Simulation summary

At the r2SCAN on HSE06 geometries level, the Al_Sn–Nb_Sn pair in rutile SnO2 (charge +1, spin 1/2, about Cs symmetry, nucleus: Nb with 6 O at 1.89 to 2.08 Å, part of the defect, 4.69 Å from the atom with the most spin) (remark: not checked against measurements) shows a C_Q(⁹³Nb) of -62.7 MHz. According to DD-PBE0 on HSE06 geometries, Nb on Hf's site next to interstitial H in monoclinic HfO2 [P21/c] (charge +1, spin 1/2, about C1 symmetry, nucleus: Nb with 7 O at 2.05 to 2.20 Å and 1 H at 2.33 Å, part of the defect and with the most spin) (remark: not checked against measurements) has a C_Q(⁹³Nb) of -82.0 MHz.